Q: What does r²SCAN give for a C substitutional on N (C_N) (next to 2 Ta and 4 W) in TaW2MoN4 (space group Amm2) (25% C substitution)?
A: The density of states within about 0.4 eV of the Fermi level is 0.354 states/eV per atom.

Task: estimate the r²SCAN result for a Sb substitutional on W (Sb_W) in TaWN2 (space group Pmm2) (25% Sb substitution).
Answer: density of states within about 0.4 eV of the Fermi level 0.307 states/eV per atom